Simulation summary

## Pd3Au12In [P4/mmm]
PBEsol results
DOS near EF (about ±0.4 eV): 0.317 states/eV per atom

## ZrTi2N3 [P-3m1], H_i[0] defect, 48 atoms/cell
GAM results
DOS near EF (about ±0.4 eV): 0.405 states/eV per atom

## Ca2Y3S6 [C2/m], Ca_Y[0] defect (site 1 of 2), 33 atoms/cell
HISS results
DOS near EF (about ±0.4 eV): 0.173 states/eV per atom

## NpS2 [P4/nmm], Sb_S defect (5-fold site), Sb doping level: 6.25%
PBEsol results
DOS near EF (about ±0.4 eV): 1.971 states/eV per atom
degree of spin polarisation around EF: 82.15 %
total spin magnetic moment of the cell: 26.99 Bohr magnetons
maximum spin magnetic moment on a single atom: 3.245 Bohr magnetons

## Mn3FeNi12 [Cmmm], Va_Ni[0] defect (site 4 of 5), 32 atoms/cell
r²SCAN results
DOS near EF (about ±0.4 eV): 0.617 states/eV per atom
degree of spin polarisation around EF: -40.43 %
total spin magnetic moment of the cell: 43.62 Bohr magnetons
maximum spin magnetic moment on a single atom: 3.712 Bohr magnetons

## BaCaPdAg [C2]
PBEsol results
DOS near EF (about ±0.4 eV): 0.498 states/eV per atom
arithmetic mean of the Voigt and Reuss shear moduli: 16.19 GPa
VRH Young's modulus: 42.36 GPa
Poisson's ratio (Hill): 0.308
aggregate compressional wave velocity VP: 3.155 km/s
transverse elastic wave velocity in the polycrystal: 1.662 km/s

## ordered In0.75Ga0.25Sb [C2]
PBEsol results
DOS near EF (about ±0.4 eV): 0.423 states/eV per atom

## dititanium carbide (Ti2C) [I41/amd], Ru_Ti defect, substituted fraction x = 1/16
PBEsol results
DOS near EF (about ±0.4 eV): 0.672 states/eV per atom